[rev-vdW-DF2] MgSnS3 (Cmc21): ΔEf = -0.83 eV atom⁻¹
[r2SCAN] Zr2ZnGa5 (I-4m2), H in an interstitial position: Eb of one added H atom = -0.38 eV, ΔV on adding one H atom = 2.6 Å^3, M_tot(host cell + one H atom) − M_tot(host cell) = 0.00 μB